Computed values

PET-OMAD-S (machine-learned potential) predicts that Ga substituting for Cd in CdGeN2 in I-42d (1 in 10) has a substitution energy of -1.0 eV.
DFT-PBEsol gives Nb substituting for Ta in Ta2Pd9Te in P4/mmm (1 in 4) a substitution energy of 0.2 eV.
DFT (LDA) predicts that a Sn atom occupying a Ni lattice site (Sn_Ni) in Ti2Ni in Fd-3m, cubic (substituted fraction x = 1/8) (remark: doubtful: it includes the strain energy of another functional's geometry) has a substitution energy of 0.4 eV.
DFT (r2SCAN) predicts that an Al atom occupying a Si lattice site (Al_Si) (site 10 of 10) in Sn2Si5 in P1, triclinic (substituted fraction x = 1/20) has a substitution energy of 0.2 eV.